{"formula": "fluorinated (-111) facet of m-ZrO2 carrying 18.0 F per square nanometre", "case": "reaction Zr(CH3)* + 3 F* → Zr vacancy + ZrF3(CH3)(g) at a top Zr atom (originally bonded to already come out onto the surface, 6.4 Å from its site, and has 6 F), reconstructed surface, 1.33 nm² cell", "xc": "HSE06-D3(BJ)//r²SCAN+rVV10", "remark": "not checked against measurements; includes a rearrangement of the surface; the surface has many rebuilt forms, and lower ones may exist; the surface is metastable, as it has a lower form", "energy to desorb the etch product [eV]": 2.20}
{"formula": "bare wurtzite ZnO(10-10)", "case": "reaction Zn(dmae)2* + 2 H* (on O) → Zn vacancy holding 2 H + Zn(dmae)2(g) (dmae = 2-dimethylaminoethoxide) at a top Zn atom (originally bonded to 3 O), 1.34 nm² cell", "xc": "ωB97M-V//r²SCAN+rVV10", "remark": "not checked against measurements; crowded by its periodic images", "energy to desorb the etch product [eV]": 4.83}
{"formula": "LaF3(0001)", "case": "reaction La(Me2amd)3* → La vacancy + La(Me2amd)3(g) (Me2amd = N,N'-dimethylacetamidinate) at a top La atom (originally bonded to 9 F), cell area 1.33 nm²", "xc": "ωB97M-V//r²SCAN+rVV10", "remark": "not checked against measurements; a state may be metastable; crowded by its periodic images", "energy to desorb the etch product [eV]": 4.44}
{"formula": "(100) surface of δ-ZnCl2", "case": "reaction Zn(CH3)* + Cl* → Zn vacancy + ZnCl(CH3)(g) at a top Zn atom (originally bonded to 4 Cl), cell area 1.82 nm²", "xc": "rev-vdW-DF2//r²SCAN+rVV10", "remark": "not checked against measurements; a state may be metastable", "energy to desorb the etch product [eV]": 1.38}
{"formula": "amorphous AlOF", "case": "reaction Al(NH3)* + 3 F* → Al vacancy + AlF3(NH3)(g) at a top Al atom (originally bonded to 4 F and 2 O), reconstructed surface, 1.39 nm² cell", "xc": "RPBE//r²SCAN+rVV10", "remark": "not checked against measurements; a state may be metastable; one site of one small amorphous model", "energy to desorb the etch product [eV]": 2.06}
{"formula": "amorphous HfO2 with 6.7 F per nm²", "case": "reaction Hf(C2H5)3* + F* → Hf vacancy + HfF(C2H5)3(g) at a top Hf atom (originally bonded to 5 F and 1 O), 1.19 nm² cell", "xc": "HSE06-D3(BJ)//r²SCAN+rVV10", "remark": "not checked against measurements; one patch of a glass that a learned potential made; the surface is metastable, as it has a lower form", "energy to desorb the etch product [eV]": 3.69}
{"formula": "adatom on Mo(110)", "case": "reaction Mo(hfac)2* → Mo(hfac)2(g) at the added Mo atom (originally bonded to 4 Mo), cell area 1.75 nm²", "xc": "rev-vdW-DF2//r²SCAN+rVV10", "remark": "not checked against measurements; a state may be metastable; another spin state is close in energy", "energy to desorb the etch product [eV]": 8.13}
{"formula": "YF3(010)", "case": "reaction Y(C2H5)* + 2 F* → Y vacancy + YF2(C2H5)(g) at a top Y atom (originally bonded to 8 F), cell area 1.66 nm²", "xc": "HSE06-D3(BJ)//r²SCAN+rVV10", "remark": "not checked against measurements", "energy to desorb the etch product [eV]": 5.81}